half-Heusler YbPdBi: calculated and measured properties

### Lattice constant a
| source | value | notes |
|---|---|---|
| expt. | 6.59 Å | MgAgAs type |
| DFT-r2SCAN | 6.703 Å | calculated |
| DFT-PBE | 6.749 Å | calculated |